r2SCAN+rVV10 run on NaScTe2 (R-3m, #166) finished: energy above hull (E_hull) = 0.0 meV/atom, atomisation energy per atom = 4.00 eV per atom, density = 4.72 g cm⁻³, formation energy with SOC = -1.401 eV per atom
HSE06 hybrid DFT run on K3CeAc3O8 (R-3m, #166) finished: theoretical energy gap = 4.3 eV
r2SCAN with spin–orbit coupling run on Ag2Zr(SeO3)2F2 (Cmce, #64) finished: valence-band spin splitting = 0.00 meV, linear-in-k valence-band spin-splitting parameter = 0.00 eV Å, conduction band spin-splitting energy = 0.00 meV, conduction-band spin-splitting coefficient α = 0.00 eV Å
r2SCAN meta-GGA run on SrPdPt2 (R-3m, #166) finished: mean Bader effective charge QB of Sr = 1.40 e, mean Bader effective charge QB of Pd = -0.22 e, mean Bader effective charge QB of Pt = -0.59 e
r2SCAN with spin–orbit coupling run on KAcSnO4 (I4mm, #107) finished: band gap Eg including spin-orbit coupling (r2SCAN) = 3.56 eV
r2SCAN meta-GGA run on Ba4Ir2O9 (P-3m1, #164) finished: mean Bader effective charge QB of Ba = 1.58 e, mean Bader effective charge QB of Ir = 1.99 e, mean Bader effective charge QB of O = -1.14 e
r2SCAN meta-GGA run on Hf5VN6 (C2/m, #12) finished: Hf 5d contribution to N(EF) in states per eV per Hf atom = 0.52, V 3d contribution to N(EF) in states per eV per V atom = 0.65, N 2p contribution to N(EF) in states per eV per N atom = 0.11
r2SCAN shifted to the HSE06 gap with spin–orbit coupling run on Rb2U3HfO12 (R-3m, #166) finished: no(589 nm) = 2.00, index of refraction along c at a wavelength of 589 nm = 1.98
r2SCAN meta-GGA run on LaPt2O4 (I4_1/a, #88) finished: hyperbolic window width = 0.80 eV, average interband ε₂ between 800 and 2500 nm = 6.2
r2SCAN meta-GGA run on Li2Sr2Al(PO4)3 (P2_1/c, #14) finished: effective electron mass in the b direction = 0.59 m_e, me* perpendicular to that axis = 0.54 m_e
r2SCAN meta-GGA run on HfNbAl6 (P4/mmm, #123) finished: mean Bader effective charge QB of Hf = 0.69 e, mean Bader effective charge QB of Nb = -0.43 e, mean Bader effective charge QB of Al = -0.04 e
r2SCAN meta-GGA run on Ca5LaAu6 (Cmmm) finished: C_abs/V of a small sphere in water (400–700 nm) = 37 μm²/μm³, C_abs/V of a small sphere in water (700–1350 nm) = 5.3 μm²/μm³